compound & symmetry & system & method & remark & result & measured \\
\hline
TiMoNi₄ & C2/m, #12 & - & r2SCAN & doubtful: it includes the strain energy of another functional's geometry & enthalpy of formation -0.2 eV atom⁻¹ & - \\
LaScTa₂O₈ & I-4, #82 & - & PBE & - & V/N 13 Å³/atom & - \\
CdAl₄ & R-3m, #166 & - & PBE & - & V/N 18 Å³/atom & - \\
Na₂Cd₃Se₂S₂ & Cmm2, #35 & - & PBEsol & - & enthalpy of formation -0.7 eV atom⁻¹ & - \\
FeNiB₂ & - & (010)-oriented film, about 7 Å thick (on the ordered crystal's own axes), with Pd for the outermost Fe & PBE+rVV10L & - & magnetic moment per atom 0.1 μ_B/atom & - \\
MgScGaO₄ & Imma, #74 & neutral O-site vacancy (next to 2 Ga, 1 Mg and 1 Sc), 28-atom cell, from the pure elements & vdW-DF2 & doubtful: it includes the strain energy of another functional's geometry & defect formation enthalpy ΔHf 5.4 eV & - \\
Fe₄Co₆MnPdNi₄ & Fmmm, #69 & - & AM05 & - & near-Fermi-level density of states (DOS, window half-width ≈ 0.4 eV) 1.037 states/eV per atom; spin polarization near the Fermi level -30.91 %; maximum local spin moment 2.990 μB & - \\
zinc-blende InSb & F-43m & (110) surface, 9.3 Å film & revTPSS & - & IP 4.6 eV & ionisation energy 4.77 eV (single crystal, (110) face, 300 K, p-type, 5e14 cm-3, photoelectric emission) \\